(110) O8Pb2Ti3 surface in C2/m, no. 12, 10.6-Å-thick slab by HISS → calculated smallest direct gap 4.701 eV
Ge4Ni3Pt in Pm, no. 6, copper substituting for nickel (CuNi) (site 2 of 3), 16.7% Cu substitution by MS0 → density of states within about 0.4 eV of the Fermi level 0.328 states/eV per atom